{"compound": "Au6Si", "space_group": "#123", "system": "Cu dopant on an Au site (Cu_Au) (site 2 of 3), substitution level 1/24", "method": "HSE06", "substitution energy [eV]": -0.15}